optB88-vdW gives a (11-20)-oriented surface of BaSrNCl in R3m, #160 (d<sub>slab</sub> = 11.8 Å) an E<sub>vac</sub> − E<sub>CBM</sub> of 1.8 eV.

hybrid DFT (HSE06) gives a (11-20)-oriented surface of Ti<sub>2</sub>Fe<sub>3</sub>Sb<sub>2</sub> in R3m, #160 (d<sub>slab</sub> = 8.3 Å) an E<sub>vac</sub> − E<sub>CBM</sub> of 3.8 eV.

DFT-LDA gives a (110)-oriented surface of perite PbBiO<sub>2</sub>Cl (d<sub>slab</sub> = 15.3 Å) an E<sub>vac</sub> − E<sub>CBM</sub> of 3.6 eV.

hybrid DFT (HSE06) gives the (010) surface of InAl4As3Sb2 in Imm2 (6.3 Å film) an E<sub>vac</sub> − E<sub>CBM</sub> of 4.7 eV.

DFT (r2SCAN) predicts that a (001)-oriented surface of rubidium triiodide in Pnma, #62 (d<sub>slab</sub> = 14.7 Å) has an E<sub>vac</sub> − E<sub>CBM</sub> of 4.2 eV.

hybrid DFT (HSE06) gives a (001)-oriented surface of alpha-gallium dibromide (d<sub>slab</sub> = 10.0 Å) an E<sub>vac</sub> − E<sub>CBM</sub> of 3.0 eV.

HLE17 gives a thin (001)-oriented layer of Mg<sub>2</sub>ZnO<sub>3</sub> (around 13 Å thick, {100} surface in the parent cubic setting, substitutional Cd on the outermost Zn sites) an E<sub>vac</sub> − E<sub>CBM</sub> of 2.8 eV.

WC gives a (11-20)-oriented surface of Ga<sub>5</sub>N<sub>2</sub>PAs<sub>2</sub> in R3m, #160 (d<sub>slab</sub> = 3.6 Å) an E<sub>vac</sub> − E<sub>CBM</sub> of 3.5 eV.

vdW-DF2 gives a (11-20)-oriented surface of InAl<sub>3</sub>P<sub>2</sub>Sb<sub>2</sub> in R3m, #160 (d<sub>slab</sub> = 6.3 Å) an E<sub>vac</sub> − E<sub>CBM</sub> of 4.9 eV.

hybrid DFT (HSE06) predicts that a (100)-oriented surface of aluminum sulfide in C2/m, #12 (d<sub>slab</sub> = 14.9 Å) has an E<sub>vac</sub> − E<sub>CBM</sub> of 4.1 eV.

DFT (r2SCAN) gives the (010) surface of Sc2AlNbO7 in Cm (8.9 Å film) an E<sub>vac</sub> − E<sub>CBM</sub> of 2.5 eV.

DFT (r2SCAN) gives an atomically thin sheet of GeBi<sub>2</sub>S<sub>2</sub>Te<sub>2</sub> in R3m, #160 (1L) (remark: doubtful) an E<sub>vac</sub> − E<sub>CBM</sub> of 3.9 eV.

r²SCAN+rVV10 predicts that a (110)-oriented surface of CsAuSe<sub>3</sub> in C2/c, #15 (d<sub>slab</sub> = 11.0 Å) has an E<sub>vac</sub> − E<sub>CBM</sub> of 3.7 eV.

DFT-LDA predicts that the (010) surface of AgInTe2 in Pna21 (9.1 Å film) has an E<sub>vac</sub> − E<sub>CBM</sub> of 4.3 eV.

DFT (r2SCAN) gives selenium-site sulfur (site 1 of 2) in a sheet of antimony selenide (1 out of 18) (remark: doubtful: the result may have an error that comes from the set-up or the analysis) an E<sub>vac</sub> − E<sub>CBM</sub> of 3.8 eV.

DFT-LDA gives an atomically thin sheet of W<sub>2</sub>SeTe<sub>3</sub> in P2/m, #10 (4L) an E<sub>vac</sub> − E<sub>CBM</sub> of 3.9 eV.

DFT (r2SCAN) gives the (001) surface of K2CdSnS4 in I-42m (10.1 Å film) an E<sub>vac</sub> − E<sub>CBM</sub> of 5.5 eV.

DFT (r2SCAN) gives the (10-11) surface of BaCa2P2 in P-3m1 (14.5 Å film) an E<sub>vac</sub> − E<sub>CBM</sub> of 1.6 eV.

hybrid DFT (HSE06) gives a (10-11)-oriented surface of Gadox (gadolinium oxysulfide) (d<sub>slab</sub> = 5.9 Å) an E<sub>vac</sub> − E<sub>CBM</sub> of 1.5 eV.

DFT-LDA gives an atomically thin sheet of CdSbI in P2<sub>1</sub>/m, #11 (1L) an E<sub>vac</sub> − E<sub>CBM</sub> of 4.9 eV.

vdW-DF2 predicts that a (101)-oriented surface of Li<sub>4</sub>SSe in P4/mmm, #123 (d<sub>slab</sub> = 13.4 Å) has an E<sub>vac</sub> − E<sub>CBM</sub> of 1.9 eV.

r²SCAN+D3(BJ) predicts that an atomically thin sheet of ZrSn<sub>2</sub>Se<sub>6</sub> in R-3, #148 (2L) has an E<sub>vac</sub> − E<sub>CBM</sub> of 5.8 eV.

WC predicts that a (110)-oriented surface of BeZnTe<sub>2</sub> in I-42d, #122 (d<sub>slab</sub> = 4.1 Å) has an E<sub>vac</sub> − E<sub>CBM</sub> of 2.9 eV.

optB88-vdW predicts that a (110)-oriented surface of Sr<sub>2</sub>PtH<sub>6</sub> in Cmce, #64 (d<sub>slab</sub> = 10.3 Å) has an E<sub>vac</sub> − E<sub>CBM</sub> of 1.8 eV.